Task: estimate the PBEsol result for Cd₅Al₃ (Amm2) (-0.5% biaxial strain parallel to (001)).
Answer: maximum distance from Cd to its first-shell neighbors 3.169 angstrom and strain perpendicular to the (001) plane 0.496 %

Q: What does r2SCAN give for CsCl-type CsBr (Pm-3m) (at 4 GPa)?
A: The CBM effective mass is 0.48 m0.